First-principles data

Q: What does PBEsol ΔSCF on r²SCAN+rVV10 geometries give for a surface Ge atom (bonded to H and 3 Ge; 0.4 Å below the adsorbate-free surface's top heavy atom) beside reacted HCl (split into Cl (on Ge) and H (on Ge)) on adsorbate-free Ge(100) with buckled Ge-Ge dimers in a p(2×2) arrangement (adsorption density 0.78 nm⁻²) (remark: a 3p hole stands in for the 3d one; other products may be lower)?
A: The EB(Ge 3d5/2) (adsorbate-free surface E_vac = 0, calibrated to one experimental line) is 33.99 eV and the Ge 3d5/2 core-level shift with respect to the substrate line is 0.17 eV.